With ωB97M-V//ωB97X-D3(BJ), we obtain for the gas-phase dissociation La(NH2)(NEtMe)2⁺ → La(NEtMe)2⁺ (rearranged) + NH2 (remark: not checked against measurements) a dissociation energy at 0 K of 1.99 eV.